Relaxed structures from a DFT study of C on Si's site near the interface of Al2O3 on 4H-SiC(0001)

They can include metastable forms and reference structures, such as a clean host or a free molecule. Learned potentials proposed many of the starting structures, and made any amorphous part.

A periodic cell (Al50C76H4O81Si74, charge -2), relaxed in r2SCAN:
285
Lattice="11.0974 0 0 -0.4268 11.0892 0 0.2194 0.2714 24.2736" pbc="T T T"
C 8.19 0.769 0.149
C 10.344 3.087 0.231
C 7.317 3.715 0.249
C 4.287 4.421 0.172
C 6.496 6.64 0.201
C 0.469 8.193 0.183
C 5.608 9.591 0.247
C 0.044 0.101 0.316
C 5.188 1.484 0.315
C 3.479 7.501 0.299
C 8.689 8.893 0.298
C 2.655 10.327 0.273
C 2.234 2.299 0.361
C 1.31 5.23 0.412
C 9.465 5.963 0.451
Si 6.5 0.236 0.81
Si 8.624 2.495 0.796
Si 5.603 3.237 0.846
Si 4.757 6.169 0.753
Si 6.901 8.377 0.821
Si 0.935 9.9 0.839
Si 3.487 0.946 0.883
Si 0.472 1.837 0.886
Si 7.729 5.427 0.905
Si 1.744 7.005 0.871
Si 9.012 10.665 0.898
Si 2.654 4.023 1.004
Si 9.939 7.686 0.983
Si 3.937 9.185 0.98
Si 10.717 4.727 1.07
C 6.473 0.28 2.746
C 8.61 2.503 2.74
C 4.75 6.2 2.692
C 3.479 1.022 2.789
C 0.501 1.795 2.795
C 5.603 3.257 2.772
C 7.723 5.453 2.812
C 1.78 6.952 2.8
C 6.908 8.4 2.761
C 0.906 9.909 2.772
C 9.014 10.641 2.798
C 2.631 4.013 2.867
C 10.723 4.728 2.904
C 9.904 7.685 2.852
C 3.926 9.155 2.86
Si 1.768 0.537 3.402
Si 9.876 1.284 3.401
Si 6.895 2.014 3.367
Si 3.913 2.745 3.42
Si 8.995 4.219 3.436
Si 5.994 4.999 3.418
Si 3.099 5.749 3.441
Si 8.178 7.182 3.419
Si 5.19 7.878 3.415
Si 2.195 8.684 3.422
Si 10.308 9.424 3.423
Si 7.307 10.135 3.395
Si 4.347 10.885 3.417
Si 0.922 3.5 3.466
Si 0.086 6.462 3.465
C 1.765 0.539 5.308
C 9.871 1.29 5.31
C 6.875 2.045 5.285
C 3.905 2.742 5.318
C 0.933 3.521 5.347
C 8.981 4.243 5.329
C 0.105 6.45 5.347
C 8.185 7.194 5.317
C 2.188 8.676 5.322
C 10.303 9.422 5.32
C 7.284 10.127 5.3
C 4.338 10.86 5.314
C 5.886 5.115 5.364
C 3.247 5.777 5.38
C 5.143 7.729 5.365
Si 6.454 0.298 5.919
Si 3.476 1.014 5.928
Si 0.494 1.776 5.939
Si 8.578 2.515 5.933
Si 5.59 3.296 5.925
Si 2.669 4.017 5.942
Si 10.719 4.736 5.949
Si 7.691 5.495 5.937
C 4.759 6.208 5.935
Si 9.895 7.692 5.938
Si 6.865 8.381 5.936
Si 3.909 9.111 5.93
Si 0.913 9.906 5.938
Si 9.007 10.639 5.925
Si 1.827 6.948 5.955
C 4.758 6.211 7.622
C 6.452 0.292 7.808
C 3.471 1.031 7.814
C 0.488 1.769 7.828
C 8.577 2.512 7.826
C 5.617 3.259 7.811
C 2.624 3.991 7.826
C 10.721 4.728 7.835
C 7.744 5.478 7.816
C 1.768 6.941 7.837
C 9.877 7.697 7.817
C 6.883 8.428 7.819
C 3.898 9.166 7.823
C 0.914 9.898 7.827
C 9.012 10.65 7.815
Si 8.147 0.781 8.446
Si 5.181 1.533 8.428
Si 2.201 2.266 8.448
Si 10.289 2.994 8.446
Si 4.339 4.503 8.395
Si 6.449 6.697 8.412
Si 3.488 7.429 8.409
Si 8.587 8.922 8.448
Si 10.729 11.125 8.445
Si 7.316 3.77 8.461
Si 1.336 5.215 8.46
Si 9.445 5.981 8.455
Si 0.484 8.17 8.46
Si 5.604 9.656 8.459
Si 2.617 10.401 8.455
C 8.124 0.776 10.342
C 5.178 1.549 10.299
C 10.274 2.981 10.33
C 4.334 4.498 10.307
C 9.455 5.998 10.329
C 6.452 6.697 10.314
C 3.472 7.428 10.325
C 8.577 8.931 10.328
C 10.73 11.112 10.334
C 2.204 2.275 10.36
C 7.322 3.791 10.381
C 1.326 5.198 10.367
C 0.486 8.157 10.357
C 5.591 9.656 10.365
C 2.615 10.414 10.358
Si 0.481 1.759 10.914
Si 8.555 2.496 10.911
Si 5.617 3.266 10.925
Si 2.632 4.003 10.938
Si 4.766 6.215 10.94
Si 8.998 10.65 10.927
Si 6.408 0.295 10.983
Si 3.492 1.056 10.96
Si 10.686 4.723 10.956
Si 7.777 5.542 11.034
Si 1.762 6.913 10.959
Si 9.857 7.718 10.983
Si 6.871 8.416 10.99
Si 3.886 9.156 10.951
Si 0.913 9.876 10.964
H 0.515 1.72 12.39
H 4.735 6.184 12.431
O 10.56 4.666 12.539
O 6.185 0.361 12.615
O 3.628 1.14 12.634
O 8.428 2.424 12.569
O 5.585 3.187 12.598
O 2.781 4.022 12.619
O 1.848 6.872 12.622
O 9.735 7.899 12.637
O 6.897 8.28 12.589
O 3.771 9.246 12.602
O 0.902 9.684 12.607
O 9.06 10.731 12.562
O 7.972 5.722 12.665
Al 4.261 10.817 13.491
Al 3.98 2.886 13.575
Al 8.079 7.436 13.592
Al 9.341 4.117 13.688
Al 2.01 8.492 13.685
Al 10.146 9.421 13.737
Al 9.554 1.049 13.773
Al 6.886 2.343 13.755
Al 2.56 5.439 13.931
O 10.315 2.629 14.154
O 10.49 11.125 14.411
O 7.947 1.027 14.622
O 5.102 1.929 14.644
O 7.712 3.775 14.57
O 2.72 10.153 14.583
O 3.912 4.386 14.737
O 2.893 7.103 14.717
O 8.668 8.899 14.652
O 2.039 1.726 14.838
O 0.463 8.73 14.776
O 1.245 4.594 14.932
Al 1.117 11.087 14.857
Al 0.705 2.845 15.063
O 9.729 5.252 15.062
O 5.181 10.425 15.107
O 7.556 6.828 15.261
Al 7.844 5.136 15.739
Al 6.671 11.183 15.813
Al 0.118 5.545 15.953
Al 3.857 9.626 16.073
Al 4.695 1.418 16.282
Al 8.088 8.392 16.289
Al 4.416 4.411 16.435
Al 2.894 7.205 16.483
O 11.007 2.447 16.648
O 1.02 6.898 16.631
Al 0.398 8.629 16.62
O 0.619 10.685 16.589
O 6.205 4.358 16.709
O 4.562 8.051 16.807
O 2.33 8.907 16.841
O 6.351 1.376 16.885
O 7.381 10.048 16.938
O 3.47 11.125 16.999
O 9.707 8.466 17.138
O 4.023 2.803 17.184
O 3.255 5.573 17.241
O 8.764 5.082 17.312
Al 0.267 0.959 17.507
O 0.261 4.774 17.594
Al 6.841 2.926 17.66
Al 9.949 3.625 17.709
O 7.203 7.521 17.81
O 8.514 2.566 17.921
Al 1.945 10.473 17.866
O 1.86 1.12 18.335
Al 1.811 5.284 18.341
Al 8.501 6.449 18.407
Al 5.409 7.827 18.398
O 10.117 0.262 18.489
O 0.613 9.013 18.587
Al 3.222 2.183 18.654
Al 7.172 10.332 18.745
Al 9.957 8.93 18.957
O 5.583 9.596 18.992
O 2.278 3.668 19.119
O 10.423 2.883 19.291
O 6.196 3.386 19.328
Al 9.18 1.5 19.401
O 9.769 7.173 19.401
O 2.617 10.056 19.42
O 4.553 1.163 19.548
O 5.491 6.268 19.501
O 7.39 0.859 19.558
O 1.635 6.486 19.642
O 3.763 7.928 19.607
Al 1.982 8.357 19.722
O 8.358 9.41 19.667
O 8.173 5.392 19.799
Al 4.237 10.415 19.835
Al 6.526 4.983 20.009
Al 0.83 3.181 20.055
Al 5.965 1.995 20.437
Al 4.415 6.897 20.843
O 1.295 1.798 20.946
Al 9.385 6.235 20.94
O 9.662 1.02 21.14
O 10.463 9.627 21.118
O 0.625 4.463 21.175
Al 0.329 0.309 21.548
O 4.369 2.678 21.519
Al 1.472 6.092 21.459
Al 8.596 9.213 21.475
O 3.398 5.612 21.598
O 1.755 8.37 21.555
O 4.348 10.267 21.616
O 8.232 7.401 21.661
O 7.225 2.283 21.813
O 6.467 5.068 21.826
O 10.871 6.82 21.792
O 5.669 7.817 21.756
Al 2.822 1.607 21.866
O 7.221 10.287 22.002
O 1.806 11.03 21.978
O 9.223 4.664 22.073
Al 8.352 0.863 22.377
Al 6.843 6.763 22.52
Al 0.053 8.468 22.458
Al 7.666 3.893 22.567
Al 3.905 4.145 22.585
Al 5.649 9.486 22.555
Al 2.803 9.699 22.601
Al 10.866 4.299 22.747
O 11.05 0.544 23.209
O 2.601 2.832 23.161
O 1.257 5.335 23.25
O 3.703 8.225 23.184
O 9.363 9.085 23.166
H 5.399 1.76 23.492
H 9.718 6.289 23.636

A periodic cell (Al50C76H4O81Si74, charge -1, net moment 1 μB), relaxed in r2SCAN:
285
Lattice="11.0974 0 0 -0.4268 11.0892 0 0.2194 0.2714 24.2736" pbc="T T T"
C 8.159 0.784 0.126
C 10.307 3.064 0.223
C 7.295 3.737 0.225
C 4.262 4.423 0.178
C 6.463 6.643 0.234
C 0.418 8.193 0.201
C 5.567 9.616 0.192
C 0.04 0.072 0.295
C 5.159 1.512 0.333
C 3.412 7.496 0.282
C 8.655 8.898 0.269
C 2.574 10.458 0.304
C 2.193 2.318 0.375
C 1.273 5.221 0.377
C 9.434 5.964 0.438
Si 6.467 0.255 0.818
Si 8.587 2.509 0.802
Si 4.716 6.173 0.783
Si 6.866 8.383 0.816
Si 0.44 1.823 0.888
Si 5.589 3.269 0.869
Si 7.704 5.438 0.93
Si 1.684 7.002 0.874
Si 3.912 9.181 0.928
Si 0.855 9.879 0.892
Si 8.981 10.666 0.862
Si 3.474 1.058 0.994
Si 2.616 4.035 1.007
Si 9.896 7.686 0.994
Si 10.686 4.728 1.06
C 6.453 0.289 2.734
C 8.582 2.512 2.73
C 4.694 6.202 2.707
C 6.875 8.417 2.741
C 3.461 1.038 2.834
C 0.471 1.785 2.778
C 5.587 3.279 2.781
C 2.598 3.994 2.835
C 7.698 5.463 2.817
C 1.727 6.959 2.761
C 9.864 7.695 2.843
C 3.888 9.17 2.808
C 0.9 9.909 2.78
C 9.001 10.651 2.758
C 10.698 4.728 2.886
Si 1.741 0.542 3.422
Si 9.849 1.288 3.398
Si 6.871 2.03 3.376
Si 3.893 2.78 3.445
Si 8.974 4.229 3.443
Si 5.964 5.03 3.448
Si 8.148 7.197 3.424
Si 5.159 7.875 3.42
Si 2.172 8.665 3.421
Si 10.285 9.426 3.423
Si 7.294 10.146 3.388
Si 4.332 10.884 3.423
Si 0.895 3.497 3.469
Si 3 5.732 3.461
Si 0.049 6.467 3.472
C 1.749 0.539 5.308
C 9.844 1.285 5.297
C 6.853 2.063 5.281
C 3.885 2.762 5.32
C 0.874 3.47 5.338
C 8.983 4.242 5.324
C 2.885 5.682 5.251
C 0.016 6.473 5.342
C 8.16 7.219 5.311
C 2.175 8.662 5.308
C 10.29 9.434 5.309
C 7.289 10.156 5.286
C 4.327 10.851 5.305
C 5.939 5.154 5.391
C 5.188 7.761 5.38
Si 6.444 0.309 5.914
Si 3.467 1.025 5.922
Si 0.461 1.765 5.935
Si 8.564 2.523 5.928
Si 5.572 3.332 5.927
Si 2.596 4.032 5.906
Si 10.709 4.735 5.938
Si 7.719 5.508 5.943
Si 1.765 6.912 5.917
Si 9.858 7.707 5.934
Si 6.875 8.42 5.94
Si 3.9 9.093 5.931
Si 0.909 9.9 5.93
Si 8.999 10.652 5.921
C 5.157 6.34 6.081
C 4.834 6.247 7.63
C 6.451 0.302 7.801
C 3.473 1.039 7.805
C 0.486 1.772 7.822
C 8.578 2.52 7.818
C 5.621 3.274 7.805
C 2.623 4.002 7.804
C 10.727 4.734 7.826
C 7.764 5.492 7.82
C 1.768 6.945 7.814
C 9.877 7.712 7.815
C 6.896 8.45 7.824
C 3.9 9.174 7.817
C 0.917 9.904 7.816
C 9.015 10.662 7.809
Si 8.147 0.792 8.438
Si 5.181 1.547 8.416
Si 2.205 2.282 8.43
Si 10.294 3.004 8.435
Si 7.325 3.786 8.449
Si 4.344 4.53 8.361
Si 1.346 5.224 8.439
Si 9.461 5.989 8.448
Si 6.487 6.718 8.437
Si 3.499 7.427 8.377
Si 0.494 8.173 8.443
Si 8.595 8.937 8.448
Si 2.62 10.409 8.444
Si 10.734 11.133 8.434
Si 5.608 9.664 8.455
C 8.129 0.785 10.338
C 5.187 1.559 10.292
C 2.213 2.285 10.349
C 10.283 2.99 10.322
C 4.347 4.513 10.285
C 9.476 6.005 10.324
C 6.485 6.708 10.338
C 3.485 7.432 10.304
C 0.502 8.167 10.346
C 8.59 8.942 10.328
C 10.739 11.121 10.322
C 7.337 3.802 10.368
C 1.341 5.207 10.352
C 5.598 9.66 10.366
C 2.623 10.425 10.354
Si 0.491 1.768 10.9
Si 8.565 2.507 10.894
Si 5.631 3.282 10.896
Si 2.647 4.015 10.916
Si 10.71 4.731 10.943
Si 4.782 6.224 10.926
Si 1.778 6.919 10.938
Si 3.89 9.157 10.934
Si 0.92 9.887 10.947
Si 9.008 10.661 10.909
Si 6.413 0.301 10.975
Si 3.5 1.07 10.95
Si 7.803 5.544 11.03
Si 9.877 7.726 10.964
Si 6.887 8.425 10.997
H 0.523 1.721 12.377
H 4.733 6.19 12.42
O 10.609 4.674 12.53
O 9.078 10.743 12.547
O 6.185 0.352 12.611
O 3.643 1.159 12.635
O 8.439 2.449 12.561
O 5.617 3.211 12.576
O 2.804 4.03 12.606
O 1.863 6.879 12.61
O 9.761 7.902 12.623
O 6.921 8.284 12.599
O 3.755 9.243 12.597
O 0.896 9.699 12.599
O 8.027 5.695 12.671
Al 4.036 2.923 13.538
Al 4.25 10.821 13.459
Al 9.357 4.133 13.645
Al 8.127 7.431 13.556
Al 9.566 1.065 13.745
Al 6.908 2.374 13.743
Al 2.022 8.496 13.655
Al 10.165 9.451 13.685
Al 2.561 5.437 13.904
O 10.324 2.641 14.134
O 10.477 11.138 14.414
O 7.964 1.04 14.606
O 5.152 1.98 14.633
O 7.74 3.781 14.588
O 8.702 8.917 14.619
O 2.726 10.146 14.59
O 3.94 4.411 14.719
O 2.877 7.096 14.722
O 0.479 8.784 14.771
O 2.031 1.68 14.884
O 1.274 4.562 14.947
Al 1.094 11.052 14.861
Al 0.709 2.811 15.047
O 9.766 5.248 15.045
O 5.154 10.474 15.128
O 7.622 6.829 15.238
Al 7.946 5.145 15.722
Al 6.686 11.192 15.776
Al 0.145 5.502 15.965
Al 3.826 9.625 16.058
Al 4.736 1.394 16.233
Al 8.145 8.391 16.22
Al 4.439 4.407 16.408
Al 2.837 7.173 16.48
O 10.957 2.4 16.63
O 0.972 6.904 16.618
Al 0.369 8.631 16.598
O 0.585 10.68 16.614
O 6.227 4.392 16.758
O 4.533 8.011 16.819
O 2.314 8.894 16.846
O 6.393 1.391 16.892
O 7.361 10.021 16.897
O 3.469 11.134 17.013
O 4.045 2.788 17.129
O 9.7 8.47 17.151
O 8.883 5.069 17.314
O 3.249 5.545 17.262
Al 0.231 0.95 17.553
O 0.346 4.713 17.626
Al 6.843 2.956 17.693
Al 10.036 3.578 17.746
O 7.285 7.449 17.716
Al 1.923 10.453 17.849
O 8.525 2.632 18.083
Al 5.621 7.78 18.209
O 1.843 1.109 18.369
Al 1.876 5.177 18.413
Al 8.633 6.475 18.361
O 9.653 11.234 18.537
Al 3.277 2.123 18.575
O 0.577 9.069 18.619
Al 7.117 10.316 18.683
O 5.538 9.485 18.888
Al 9.895 9.072 18.983
O 10.628 2.627 19.231
O 2.374 3.563 19.202
O 2.692 10.006 19.346
Al 9.145 1.468 19.399
O 6.152 3.463 19.359
O 9.815 7.235 19.419
O 7.365 0.816 19.547
O 4.598 1.19 19.472
O 5.351 6.464 19.523
O 8.18 9.3 19.61
O 1.687 6.44 19.681
Al 4.304 10.47 19.68
O 8.126 5.504 19.763
Al 1.778 8.426 19.835
Al 6.465 5.119 19.953
Al 1.008 2.839 20.115
Al 5.91 2.052 20.461
O 3.378 8.136 20.605
Al 9.426 6.284 20.927
O 10.195 9.7 20.944
O 1.512 1.362 21.037
Al 4.418 6.897 21.079
O 9.611 1.163 21.199
O 0.667 4.182 21.185
Al 1.497 5.813 21.433
Al 8.505 9.185 21.413
O 4.508 10.33 21.442
Al 11.147 0.26 21.489
O 1.359 9.093 21.518
O 4.417 2.552 21.605
O 3.415 5.468 21.602
O 11.015 6.848 21.731
O 8.271 7.392 21.707
O 7.2 2.342 21.792
O 6.44 5.149 21.788
O 5.728 7.885 21.86
O 9.241 4.689 22.017
O 7.258 10.365 21.966
Al 2.978 1.433 22.133
Al 3.016 9.333 22.053
Al 8.255 0.945 22.39
Al 7.648 3.959 22.535
Al -0.014 8.524 22.538
Al 5.746 9.602 22.503
Al 3.927 4.061 22.627
Al 6.878 6.788 22.585
Al 10.836 4.199 22.742
O 2.751 10.954 23.042
O 0.376 0.338 23.141
O 3.516 8.033 23.122
O 9.347 9.142 23.118
O 2.589 2.812 23.169
O 1.218 5.254 23.217
H 5.359 1.79 23.513
H 9.69 6.279 23.623

A periodic cell (Al50C76H4O81Si74, charge -1, net moment 1 μB), relaxed in r2SCAN:
285
Lattice="11.0974 0 0 -0.4268 11.0892 0 0.2194 0.2714 24.2736" pbc="T T T"
C 8.17 0.781 0.121
C 10.318 3.063 0.22
C 7.306 3.73 0.207
C 4.272 4.417 0.153
C 6.483 6.641 0.202
C 3.424 7.492 0.247
C 0.431 8.189 0.204
C 5.579 9.612 0.172
C 0.05 0.074 0.294
C 5.166 1.497 0.305
C 8.672 8.897 0.255
C 2.58 10.457 0.277
C 2.204 2.318 0.373
C 1.285 5.218 0.375
C 9.455 5.962 0.42
Si 4.734 6.171 0.729
Si 6.476 0.248 0.804
Si 8.597 2.506 0.793
Si 5.596 3.253 0.833
Si 6.886 8.381 0.784
Si 0.45 1.825 0.889
Si 7.723 5.436 0.896
Si 1.701 6.999 0.861
Si 3.915 9.184 0.89
Si 0.866 9.879 0.884
Si 8.991 10.666 0.859
Si 3.485 1.053 0.98
Si 2.634 4.037 0.997
Si 9.908 7.681 0.99
Si 10.697 4.724 1.054
C 4.729 6.209 2.639
C 6.46 0.283 2.722
C 8.589 2.51 2.723
C 5.59 3.257 2.736
C 6.901 8.419 2.702
C 3.468 1.039 2.824
C 0.484 1.793 2.782
C 2.616 4.011 2.84
C 7.722 5.461 2.778
C 1.751 6.953 2.764
C 9.88 7.689 2.843
C 3.883 9.181 2.761
C 0.907 9.91 2.775
C 9.012 10.652 2.757
C 10.708 4.728 2.883
Si 5.176 7.907 3.338
Si 1.75 0.543 3.42
Si 9.858 1.292 3.398
Si 6.878 2.023 3.367
Si 3.907 2.773 3.434
Si 8.979 4.227 3.435
Si 5.994 4.998 3.366
Si 3.068 5.751 3.397
Si 8.155 7.189 3.408
Si 2.184 8.674 3.41
Si 10.293 9.426 3.421
Si 7.3 10.141 3.379
Si 4.339 10.881 3.412
Si 0.91 3.506 3.464
Si 0.068 6.463 3.463
C 1.755 0.543 5.306
C 9.857 1.296 5.297
C 6.855 2.055 5.276
C 3.897 2.751 5.314
C 0.93 3.53 5.337
C 8.963 4.254 5.32
C 5.864 5.133 5.274
C 3.251 5.787 5.297
C 0.103 6.455 5.337
C 8.168 7.2 5.299
C 5.126 7.724 5.261
C 2.187 8.674 5.301
C 10.295 9.426 5.306
C 7.273 10.125 5.279
C 4.328 10.845 5.298
C 4.752 6.217 5.574
Si 6.442 0.297 5.917
Si 3.472 1.016 5.93
Si 0.485 1.786 5.939
Si 8.56 2.524 5.931
Si 5.574 3.327 5.929
Si 2.676 4.04 5.947
Si 7.655 5.507 5.936
Si 9.883 7.693 5.934
Si 6.836 8.369 5.93
Si 3.908 9.087 5.934
Si 0.909 9.903 5.936
Si 8.994 10.642 5.921
Si 10.71 4.743 5.951
Si 1.843 6.944 5.956
C 6.442 0.291 7.804
C 3.467 1.033 7.811
C 0.482 1.773 7.82
C 8.568 2.516 7.82
C 5.603 3.276 7.815
C 2.627 4.002 7.829
C 10.716 4.733 7.831
C 7.721 5.489 7.817
C 1.775 6.944 7.838
C 9.869 7.698 7.81
C 6.864 8.418 7.819
C 3.892 9.154 7.828
C 0.911 9.897 7.818
C 9.002 10.65 7.805
C 4.747 6.218 7.965
Si 8.137 0.784 8.439
Si 5.177 1.544 8.426
Si 2.199 2.277 8.444
Si 10.282 2.999 8.438
Si 9.429 5.98 8.448
Si 8.569 8.918 8.44
Si 10.723 11.126 8.432
Si 7.302 3.781 8.459
Si 4.336 4.532 8.464
Si 1.341 5.222 8.46
Si 6.417 6.691 8.485
Si 3.497 7.414 8.482
Si 0.484 8.165 8.453
Si 5.594 9.647 8.465
Si 2.619 10.398 8.454
C 8.118 0.777 10.338
C 5.177 1.545 10.303
C 10.271 2.984 10.322
C 9.46 5.996 10.325
C 8.572 8.934 10.324
C 10.725 11.113 10.318
C 2.194 2.274 10.359
C 7.32 3.793 10.383
C 4.323 4.463 10.376
C 1.335 5.203 10.371
C 6.485 6.699 10.392
C 3.442 7.452 10.399
C 0.482 8.161 10.353
C 5.584 9.646 10.384
C 2.61 10.421 10.364
Si 0.473 1.757 10.902
Si 8.552 2.5 10.897
Si 5.617 3.262 10.936
Si 10.699 4.726 10.945
Si 8.996 10.651 10.908
Si 6.403 0.289 10.985
Si 3.486 1.064 10.958
Si 2.626 3.995 10.961
Si 4.759 6.211 10.95
Si 1.752 6.92 10.983
Si 9.858 7.72 10.963
Si 6.876 8.414 11.022
Si 3.871 9.159 10.979
Si 0.906 9.881 10.951
Si 7.793 5.536 11.054
H 0.496 1.707 12.379
O 10.604 4.667 12.532
H 4.712 6.178 12.452
O 9.076 10.739 12.547
O 6.185 0.358 12.623
O 3.628 1.161 12.641
O 8.435 2.436 12.565
O 5.618 3.189 12.615
O 9.752 7.901 12.623
O 6.925 8.297 12.627
O 3.746 9.271 12.639
O 0.884 9.694 12.604
O 2.754 4.008 12.651
O 8.046 5.672 12.698
O 1.812 6.865 12.657
Al 4.247 10.851 13.486
Al 4.013 2.914 13.561
Al 9.342 4.149 13.644
Al 8.132 7.432 13.569
Al 9.564 1.071 13.741
Al 6.908 2.36 13.749
Al 2.017 8.501 13.674
Al 10.169 9.454 13.685
Al 2.548 5.443 13.92
O 10.313 2.65 14.139
O 10.478 11.144 14.413
O 7.964 1.034 14.612
O 5.123 1.943 14.642
O 7.733 3.771 14.604
O 8.713 8.916 14.629
O 2.714 10.168 14.618
O 3.935 4.409 14.733
O 2.883 7.106 14.736
O 0.476 8.782 14.78
O 2.025 1.701 14.891
Al 1.092 11.073 14.869
Al 0.698 2.827 15.048
O 1.265 4.574 14.969
O 9.757 5.259 15.049
O 5.155 10.467 15.147
O 7.616 6.834 15.248
Al 7.937 5.147 15.726
Al 6.685 11.189 15.782
Al 0.133 5.513 15.976
Al 3.822 9.628 16.07
Al 8.145 8.395 16.224
Al 4.734 1.389 16.254
Al 4.436 4.413 16.416
Al 2.839 7.178 16.49
O 10.95 2.411 16.633
O 0.972 6.908 16.633
Al 0.37 8.635 16.602
O 0.582 10.689 16.619
O 6.225 4.401 16.764
O 4.531 8.013 16.829
O 6.395 1.393 16.898
O 2.313 8.898 16.865
O 7.367 10.024 16.903
O 3.471 11.133 17.039
O 4.05 2.793 17.139
O 9.7 8.469 17.158
O 8.878 5.073 17.316
O 3.249 5.55 17.272
Al 0.226 0.959 17.55
O 0.335 4.723 17.638
Al 6.843 2.961 17.688
Al 10.029 3.585 17.748
O 7.287 7.456 17.723
Al 1.915 10.462 17.86
O 8.521 2.636 18.085
Al 5.623 7.785 18.211
O 1.835 1.125 18.371
Al 1.87 5.186 18.411
Al 8.64 6.485 18.359
O 9.651 11.242 18.537
Al 3.275 2.131 18.578
O 0.578 9.077 18.618
Al 7.119 10.32 18.685
O 5.539 9.492 18.887
Al 9.898 9.08 18.981
O 10.62 2.637 19.236
O 2.373 3.573 19.203
Al 9.143 1.475 19.398
O 6.157 3.465 19.357
O 9.824 7.241 19.421
O 2.674 10.035 19.37
O 4.598 1.197 19.47
O 5.355 6.463 19.518
O 7.365 0.819 19.553
O 8.184 9.305 19.611
O 1.686 6.448 19.683
Al 4.3 10.478 19.669
O 8.132 5.511 19.762
Al 1.779 8.425 19.825
Al 6.47 5.12 19.942
Al 1.006 2.844 20.105
Al 5.918 2.05 20.451
O 3.396 8.149 20.57
Al 9.433 6.284 20.921
O 10.207 9.713 20.934
O 1.51 1.371 21.032
Al 4.418 6.904 21.068
O 9.613 1.171 21.199
O 0.675 4.184 21.184
Al 1.501 5.815 21.429
Al 8.523 9.19 21.407
O 4.52 10.337 21.432
Al 11.149 0.27 21.488
O 1.366 9.068 21.515
O 4.415 2.557 21.596
O 3.416 5.474 21.593
O 11.018 6.84 21.736
O 8.285 7.4 21.702
O 7.201 2.34 21.789
O 6.448 5.148 21.777
O 5.733 7.887 21.845
O 9.249 4.687 22.011
Al 3.025 9.341 22.024
O 7.275 10.364 21.964
Al 2.976 1.44 22.119
Al 8.26 0.947 22.385
Al 7.655 3.957 22.52
Al 0 8.513 22.537
Al 5.759 9.604 22.483
Al 3.927 4.061 22.609
Al 6.888 6.789 22.558
Al 10.843 4.199 22.737
O 2.744 10.958 23.018
O 0.384 0.358 23.14
O 3.508 8.031 23.09
O 9.375 9.147 23.11
O 2.591 2.813 23.168
O 1.229 5.252 23.217
H 5.359 1.754 23.485
H 9.731 6.284 23.607
